DFT results

At the AFQMC level, Ca3BeN2O [P4/mmm] shows a cohesive energy of 4.741 eV/atom. At the AFQMC level, NaZnP [P-6m2] shows a cohesive energy of 2.487 eV/atom. At the AFQMC level, Ca2SeF2 [P-3m1] shows a cohesive energy of 4.971 eV/atom. As measured, F (solid, Pm-3n) has a cohesive energy of 0.867 eV per atom (at melting point). At the AFQMC level, F [C2/m] shows a cohesive energy of 0.917 eV/atom. At the AFQMC level, Al4NP2As [Pmm2] shows a cohesive energy of 4.368 eV/atom. According to AFQMC, COTe [R3m] has a cohesive energy of 4.335 eV/atom. At the AFQMC level, InSbS2 [R3m] shows a cohesive energy of 3.158 eV/atom. According to AFQMC, InAl2P2Sb [Imm2] has a cohesive energy of 3.721 eV/atom. According to AFQMC, CS2 [P4_2/mnm] has a cohesive energy of 4.172 eV/atom. At the AFQMC level, InPS2Se2 [P1] shows a cohesive energy of 3.305 eV/atom. According to AFQMC, KHBr2 [R-3m] has a cohesive energy of 2.568 eV/atom. According to AFQMC, CsBH2F2 [P-4m2] (Pmm2 order with 67% unlike pairs) has a cohesive energy of 3.970 eV/atom. According to AFQMC, COS [R3m] has a cohesive energy of 4.944 eV/atom. At the AFQMC level, SrSnS2 [Amm2] shows a cohesive energy of 4.250 eV/atom. At the AFQMC level, CH4N2S [P-421m] shows a cohesive energy of 3.903 eV/atom.